First-principles data

Re_6 on the (101) surface of α-cristobalite SiO2 bearing 4.9 F atoms per nm² was studied in r²SCAN+rVV10 (remark: this method missed its lab check; reactions weren't searched for, so a lower one may exist), where its energy of the surface-bond-breaking configuration relative to the lowest-energy intact configuration equals -2.39 eV.

a 4-atom Co cluster on θ-TaN(0001), with a full layer of NH in the places of the next N was studied in GGA-PBEsol (remark: an idealized termination; the same calculation in r2SCAN+rVV10 missed its lab check; reactions weren't searched for, so a lower one may exist), where its energy of the surface-bond-breaking configuration relative to the lowest-energy intact configuration equals -1.78 eV.